Calculated properties

GeSeSnTe (space group Pm) (ε_biax = -1.5% in the (001) plane) was studied in LDA, where its energy relative to the unstrained cell equals 2.320 meV/atom and its mean in-plane stress, positive in tension equals -0.937 GPa.
Within HSE06, Ag6Mg5Pb (space group Immm) is found to have a volume of 19 Å³ per atom.
AlAs3Ga4Sb2 (space group Imm2) (P = 1 GPa) was studied in PBEsol (remark: doubtful: the gap is so narrow that the bands may be inverted), where its hole mass (harmonic mean over directions) equals 0.064 m_e.
Within HSE06, pyrochlore indium germanate is found to have a theoretical band gap of 3.2 eV. In the lab, In2Ge2O7 (C2/m) shows a band gap of 4.43 eV.
Within r2SCAN+rVV10, NbTaW5 (space group Fmm2) is found to have a density of states within about 0.2 eV of the Fermi level of 0.394 states/eV per atom.
Within optPBE-vdW, CdCu2Pt4Sc8Zn (space group P2/m) (ε_biax = -1.6% in the (001) plane) is found to have a density of states within about 0.4 eV of the Fermi level of 0.678 states/eV per atom.
Within r²SCAN, CuLuO3 (space group Pm-3m) is found to have a volume of 10 Å³ per atom.
LaRbSe2 (space group R-3m) (at the lattice parameters of RbLaS2) was studied in PBEsol, where its bulk modulus equals 56 GPa.
Within SevenNet-l3i5+D3(BJ) (machine-learned potential), GeH8 (space group I-4m2) (at 1 GPa) is found to have a volume of 10 Å³ per atom.
Bi2GaZr3 (space group Cmcm) was studied in r²SCAN, where its bulk modulus equals 93 GPa.
Within PET-OMAD-S (machine-learned potential), C4Ga8S2SeTe (space group Imm2) is found to have a volume of 14 Å³ per atom.
Pb5S6Sn (space group P2/m) was studied in PET-MAD-S 1.6 (machine-learned potential), where its volume equals 26 Å³ per atom.